{"compound": "Hf5Si3", "space_group": "P-31m", "method": "MGGAC", "density of states within about 0.4 eV of the Fermi energy [states/eV per atom]": 0.443}
{"compound": "Sc4SeS3", "space_group": "P63/mmc, hexagonal", "system": "neutral Sc vacancy defect (next to 3 S and 3 Se), 48-atom supercell, referenced to the pure elements", "method": "r2SCAN+SOC", "remark": "doubtful: it includes the strain energy of another functional's geometry", "defect formation enthalpy ΔH_f [eV]": 1.32}
{"compound": "HfCu2", "space_group": "P6/mmm", "system": "(11-20) surface, 12.7 Å film", "method": "LDA", "density of states within about 0.2 eV of the Fermi energy [states/eV per atom]": 0.683}
{"compound": "Co2NiAg", "space_group": "I4/mmm", "system": "(100) surface, 7.1 Å film", "method": "PBEsol", "surface energy σ [J m⁻²]": 1.96}
{"compound": "MoW2VSe5Te3", "space_group": "Pm, monoclinic", "method": "r2SCAN+D3(BJ)", "theoretical density [g/cc]": 7.997, "mean NN distance [angstrom]": 2.554, "a [angstrom]": 5.872, "lattice constant b [angstrom]": 3.392, "c-axis lattice parameter [angstrom]": 13.47, "interaxial angle β in the conventional cell [deg]": 90.35}
{"compound": "Rh2Pt", "space_group": "P-3m1, trigonal", "system": "(0001) slab, t_film = 19.9 Å", "method": "TM", "density of states within about 0.2 eV of the Fermi energy [states/eV per atom]": 1.673}
{"compound": "Sc4CdZnO8", "space_group": "F-43m, cubic", "system": "neutral Cd on the Sc site, 28-atom supercell", "method": "r2SCAN", "avg. 1NN radial relaxation around the defect (+ outward, − inward) [angstrom]": 0.120, "maximum atomic displacement in the host lattice [angstrom]": 0.134}
{"compound": "Au2BrI", "space_group": "P42cm, tetragonal", "system": "2D sheet, 2L", "method": "rVV10", "calculated VBM–CBM gap [eV]": 1.15}
{"compound": "InAl9Sb10", "space_group": "P1", "system": "Mg substituting for Al (site 9 of 9), 1 in 18", "method": "r2SCAN", "a [angstrom]": 4.388, "lattice constant b [angstrom]": 7.653, "c-axis lattice parameter [angstrom]": 18.16, "average nearest-neighbor distance at the 4-coordinate dopant site [angstrom]": 2.754, "relative variation of the volume per atom [%]": 0.685}
{"compound": "LaTiNbO6", "space_group": "C2", "system": "F substituting for O (site 2 of 6), 1 in 24", "method": "r2SCAN", "substitution energy [eV]": 0.05}
{"compound": "ScInAl2N4", "space_group": "C2/m, monoclinic", "method": "PBEsol", "elastic-constant Debye temperature T_D [K]": 779.9}
{"compound": "Ta2NbSiC4", "space_group": "P3m1", "system": "Ge substituting for C (next to 1 Nb and 3 Ta), 1 in 16", "method": "r2SCAN", "substitution energy [eV]": 2.79}
{"compound": "BeHg3Te4", "space_group": "Amm2, orthorhombic", "system": "Bi-on-Te substitution (next to 1 Be and 3 Hg), 1 out of 16", "method": "HSE06", "calculated largest energy gap near the Fermi level [eV]": 0.394, "calculated electronic gap between occupied and empty levels [eV]": 0.000}
{"compound": "Ni5Al", "space_group": "P-62m, hexagonal", "system": "(10-10) slab, t_film = 3.7 Å", "method": "MACE-MPA-0 (machine-learned potential)", "surface energy σ [J m⁻²]": 2.42}
{"compound": "TiTa", "space_group": "Cmmm, orthorhombic", "system": "(100) slab, t_film = 6.9 Å", "method": "r2SCAN", "mean NN distance [angstrom]": 2.729, "minimum nearest-neighbour distance [angstrom]": 2.686}
{"compound": "Hf12IrPt3", "space_group": "Fm-3, cubic", "method": "r2SCAN-L", "density of states within about 0.4 eV of the Fermi energy [states/eV per atom]": 1.068}
{"compound": "ScZrPd6", "space_group": "P4/mmm, tetragonal", "system": "Ti-on-Zr substitution, 1 out of 4", "method": "OFR2", "remark": "doubtful", "density of states within about 0.4 eV of the Fermi energy [states/eV per atom]": 0.392}
{"compound": "LiH2N", "system": "sheet", "method": "LDA", "CBM depth below vacuum [eV]": 1.74}
{"compound": "CaNi2P4", "space_group": "Fddd, orthorhombic", "system": "(010) slab, t_film = 6.9 Å", "method": "r2SCAN", "surface energy σ [J m⁻²]": 1.07}
{"compound": "YMn2Ge2", "space_group": "I4/mmm, tetragonal", "method": "PET-OMat-S (machine-learned potential)", "volume per atom [Å³ per atom]": 16.8}
{"compound": "Y8Sn5Bi", "space_group": "I-4, tetragonal", "system": "neutral Y vacancy defect (site 1 of 2), 28-atom supercell", "method": "HISS", "density of states within about 0.4 eV of the Fermi energy [states/eV per atom]": 0.217}
{"compound": "Au2Pd3Sn2", "space_group": "C2/m, monoclinic", "system": "(001) slab, t_film = 6.5 Å", "method": "r2SCAN+SOC", "surface energy σ [J m⁻²]": 0.93}
{"compound": "Nb4VRu", "space_group": "P4/mmm, tetragonal", "system": "Pt-on-Ru substitution, 1 out of 4", "method": "r2SCAN", "substitution energy [eV]": -0.12}
{"compound": "Mg4CdTe5", "space_group": "R3m, rhombohedral", "system": "neutral Te vacancy defect (site 1 of 5), 30-atom supercell, referenced to the pure elements", "method": "r2SCAN", "defect formation enthalpy ΔH_f [eV]": 3.59}